We ran ωB97M-V//ωB97X-D3(BJ) on gaseous IrCp(vtms) (name: (cyclopentadienyl)(vinyltrimethylsilane)iridium) and found that its C 2p share of the orbital emptied by vertical ionization is 53 %, its Ir 5d share of the orbital emptied by vertical ionization is 39 % and its root-mean-square radius of the orbital emptied by vertical ionization is 2.1 Å.